First-principles data

Q: What does r2SCAN+rVV10 give for Zn_6/θ-TaN(0001):NH (1 ML, on the next N sites) (no reaction with the surface) (remark: this method missed its lab check; the program warned about an electronic state; the slab's magnetism may be an artefact; an idealized termination)?
A: The energy of the heaped or upright form relative to the flat-lying form is -1.61 eV.

Task: estimate the PBEsol result for Mn_4 cluster on the clean InP(110) surface (no reaction with the surface) (remark: the same calculation in r2SCAN+rVV10 missed its lab check; may include a change of the surface itself; an atom lies within the surface; rests on an intact structure that is metastable against reacting with the surface; its magnetic state differs between methods; the flat form isn't level).
Answer: energy of the heaped or upright form relative to the flat-lying form -1.00 eV

Q: What does rev-vdW-DF2 give for a 4-atom Sb cluster on monolayer MoTe2 (unreacted with the surface) (remark: the same calculation in r2SCAN+rVV10 missed its lab check)?
A: The energy of the heaped or upright form relative to the flat-lying form is -1.61 eV.

Q: What does rev-vdW-DF2 give for a cluster of 5 Zn atoms on a 1L h-BN sheet (no reaction with the surface) (remark: the same calculation in r2SCAN+rVV10 missed its lab check; a larger cell may hold a lower, longer shape)?
A: The energy of the heaped or upright form relative to the flat-lying form is -0.25 eV.

Q: What does rev-vdW-DF2 give for a 4-atom Au cluster on β-Si3N4(10-10) with 4.5 NH2 and 4.5 NH per nm² (unreacted with the surface) (remark: the same calculation in r2SCAN+rVV10 missed its lab check; may include a change of the surface itself)?
A: The energy of the heaped or upright form relative to the flat-lying form is 0.41 eV.

Q: What does HSE06+D3(BJ)//r2SCAN+rVV10 give for a 4-atom Fe cluster on bare wurtzite ZnO(10-10) (unreacted with the surface) (remark: the same calculation in r2SCAN+rVV10 missed its lab check; the program warned about an electronic state; the flat form isn't level)?
A: The energy of the heaped or upright form relative to the flat-lying form is 0.64 eV.

Q: What does PBEsol give for Mg_2 cluster on Si(100)-(2×1) with H on both dimer atoms, one apiece (no reaction with the surface) (remark: the same calculation in r2SCAN+rVV10 missed its lab check)?
A: The energy of the heaped or upright form relative to the flat-lying form is 0.35 eV.

Task: estimate the HSE06+D3(BJ)//r2SCAN+rVV10 result for Rh_6 supported on α-cristobalite SiO2(101) at a surface NH2 coverage of 4.9 nm⁻² (no reaction with the surface) (remark: the same calculation in r2SCAN+rVV10 missed its lab check; may include a change of the surface itself; the surface is metastable, as it has a lower form; the flat form isn't level).
Answer: energy of the heaped or upright form relative to the flat-lying form -1.47 eV

Task: estimate the PBEsol result for Nb_6 on O-terminated TiN(111), O filling every site of the next N layer (no reaction with the surface) (remark: the same calculation in r2SCAN+rVV10 missed its lab check; a larger cell may hold a lower, longer shape; an idealized termination).
Answer: energy of the heaped or upright form relative to the flat-lying form -2.09 eV

Task: estimate the PBEsol result for the Sb_5 cluster on Ru(0001) with a 1/4 ML (2×2) O overlayer in hcp hollow sites (no reaction with the surface) (remark: the same calculation in r2SCAN+rVV10 missed its lab check).
Answer: energy of the heaped or upright form relative to the flat-lying form 2.11 eV

Task: estimate the rev-vdW-DF2 result for a 6-atom Mn cluster on a free monolayer of MoS2, with one top S in 16 missing (unreacted with the surface) (remark: the same calculation in r2SCAN+rVV10 missed its lab check; its magnetic state differs between methods; the flat form isn't level).
Answer: energy of the heaped or upright form relative to the flat-lying form -1.04 eV

Task: estimate the rev-vdW-DF2 result for a supported 5-atom Bi cluster on hydroxylated m-HfO2(-111) bearing 2.3 terminal and 2.3 bridging OH groups per square nanometre (no reaction with the surface) (remark: the same calculation in r2SCAN+rVV10 missed its lab check; the flat form isn't level).
Answer: energy of the heaped or upright form relative to the flat-lying form -1.35 eV

Q: What does r2SCAN+rVV10 give for a 5-atom Re cluster on Mo(110) (unreacted with the surface) (remark: this method missed its lab check)?
A: The energy of the heaped or upright form relative to the flat-lying form is 0.93 eV.

Q: What does PBEsol give for a supported Rh_3 cluster on bare hex-La2O3(0001) (no reaction with the surface) (remark: the same calculation in r2SCAN+rVV10 missed its lab check)?
A: The energy of the heaped or upright form relative to the flat-lying form is 0.89 eV.